NiP (P6₃/mmc, no. 194), (202̄3) slab, non-spin-polarized | DFT (r2SCAN) | surface energy: 1.06 J/m²
Ta₅Sr₃O₁₅ (P4/mbm, no. 127) | DFT (r2SCAN) | ρ: 7.63 g/cc | energy above the lowest-energy combination of other phases: 32 meV atom⁻¹ | cohesive energy E_c: 7.06 eV atom⁻¹ | Fermi-level density of states: 0.11 per eV per atom
Ni₂K₂Si₂O₇ (C2/m, no. 12), (100) slab | r²SCAN+U | surface energy: 0.49 J/m²
Zn₅Mg₂O₇ (P2₁, no. 4), (101̄) slab | DFT (r2SCAN) (remark: on (10−1), nearest to O and Zn) | E_a(H₂* dissociation, r2SCAN): 0.31 eV | energy barrier for dissociating gaseous H₂ on the surface (r²SCAN): 0.18 eV | H₂ dissociation TS energy (r2SCAN): 0.18 eV
AlInRb₂S₄ (C2, no. 5) | r²SCAN+rVV10 | average volume per atom: 29.4 Å³ per atom
AlY₃₁Ca₁₆O₆₄ (R3̄m, no. 166) | hybrid DFT (HSE06) | calculated electronic band gap: 5.62 eV
AlScTeO₆ (P4₂nm, no. 102) | r²SCAN+rVV10 | B_0: 210 GPa
Al₂IrLi (Fm3̄m, no. 225), (111) slab | RPBE (remark: on (111), next to Al, Ir and Li) | RPBE dissociative adsorption energy of H₂ (adjacent fragments): -0.37 eV
HfTaB2C (R-3m) | DFT (r2SCAN) | E_form: -0.92 eV atom⁻¹
InNi₅Ca (R3̄m, no. 166) | DFT (r2SCAN) | modulus of elasticity in shear: 55 GPa | modulus of elasticity: 145 GPa
Re₂WBa₂O₁₂ (P1̄, no. 2) | DFT (r2SCAN) | modulus of elasticity in shear: 13 GPa | modulus of elasticity: 34 GPa
Cu₂SiTe₃ (Cc, no. 9), (010) slab | DFT (r2SCAN) | surface energy: 0.39 J/m²
HfInAgS₄ (P2/m, no. 10) | r²SCAN+rVV10 | E_form: -1.04 eV atom⁻¹
La2(CN2)3 (C2/m) | the study of doping limits (r²SCAN, against HSE06's band edges) | n-type Fermi-level pinning position below the conduction band edge: -0.10 eV | p-type doping limit above the VBM: 1.72 eV | larger of the n-type and p-type doping limits: 1.72 eV
Fe₈CuBa₇As₁₆O₄₄ (P1, no. 1) | r²SCAN+U | average volume per atom: 16.0 Å³ per atom
In₁₆Au₁₅Th₁₆ (I4̄3m, no. 217), neutral In vacancy | DFT (r2SCAN) | change in net magnetic moment per vacancy: 0.00 μB
Ti₂ScMgCN₃ (R3m, no. 160) | DFT (r2SCAN) | average volume per atom: 10.3 Å³ per atom
Ba2AgO3 (Cmcm) | DFT (r2SCAN) | calculated electronic band gap: 1.31 eV
B2 NiMn, (211) slab | DFT (r2SCAN) | surface energy: 2.30 J/m²
Rh₂Zr₂N (P3̄m1, no. 164) | DFT (r2SCAN) | calculated electronic band gap: 0.00 eV
Ga₂Ni₃Si₃ (R3̄m, no. 166) | DFT (r2SCAN) | average volume per atom: 13.0 Å³ per atom
AgHg2BS4 (Pmn21), interstitial H | the study of a defect (r²SCAN, against HSE06's band edges) | formation energy of the defect with the Fermi level at mid-gap, under growth conditions that favour it: 0.78 eV
SnCd₂GeN₄ (Pc, no. 7), (010) slab | the study of adsorption in HSE06 (starting from r²SCAN+rVV10's structures) | HSE06-calculated sulfur adsorption energy ΔE_S: -0.43 eV
Ti₆C₅Sb (R3m, no. 160) | DFT (r2SCAN) | calculated electronic band gap: 0.00 eV